DFT results

PBE0-D3(BJ) on r2SCAN+rVV10 geometries predicts that one CO molecule in amorphous SiO2 with one OH group to six Si (modelled as Si36O75H6) (at one cell's lowest site, centred 3 Å from the nearest atom of the undisturbed glass, closest contact O to O 3.06 Å) (remark: not checked against measurements; the glass is a bond-switching model) has an E_sol (vs. free gas, < 0 if bound) of -0.26 eV.
RPBE on r2SCAN geometries predicts that a substitutional Cu impurity at the Zr site (Cu_Zr) in zirconium diboride (ZrB₂) (#191) (remark: not checked against measurements; may not be converged with the cell's size) has a Cu impurity formation energy, referenced to bulk Cu and bulk Zr of 4.70 eV.
RPBE on r2SCAN geometries predicts that a substitutional Mn impurity at the Al site (Mn_Al) in nickel monoaluminide (NiAl) (#221) (remark: not checked against measurements) has a Mn impurity formation energy, referenced to bulk Mn and bulk Al of 0.97 eV.
PBE0-D3(BJ) on r2SCAN+rVV10 geometries predicts that one Cl2 molecule in phosphosilicate glass (P/Si molar ratio 0.125, simulated as Si₃₂P₄O₇₄) (at one cell's lowest site, centred 2.89 Å from the nearest atom of the undisturbed glass, closest contact Cl to O 3.06 Å) (remark: not checked against measurements; the glass is a bond-switching model) has an E_sol (vs. free gas, < 0 if bound) of -0.37 eV.